First-principles data

| crystal | space group | method | result |
|---|---|---|---|
| LaYSb<sub>2</sub>O<sub>8</sub> | I-4 | r²SCAN shifted to the HSE06 gap | refractive index in the long-wavelength limit 1.95; electronic dielectric constant 3.82; refractive index n (λ = 589 nm) 1.99; double refraction at long wavelengths 0.030; 589 nm birefringence 0.031; Abbe value 36 |
| C13H13NO2S | P-1 | r²SCAN+rVV10 | electron effective mass at 2° from [011] 1.9 m₀; conduction-band effective mass 13° off the bc-plane normal 8.4 m₀; electron effective mass at 16° from [1−11] 43 m₀ |
| intermetallic Pt<sub>6</sub>CuGa<sub>2</sub> | P4<sub>2</sub>/mnm | DFT-r2SCAN | Re ε<sub>r</sub> at 633 nm wavelength -9.1; imaginary dielectric function ε<sub>2</sub>(633 nm) 22 |
| Y<sub>2</sub>AuSi<sub>2</sub> (yttrium gold silicide) | C2/m | DFT-r2SCAN | bulk modulus B 100 GPa |